Simulation summary

Compound & Space group & Method & Volume [Å³/atom] \\
\hline
AlCl6Cs2Na & Fm-3m, No. 225 & PET-MAD-S 1.6 (machine-learned potential) & 27.2 \\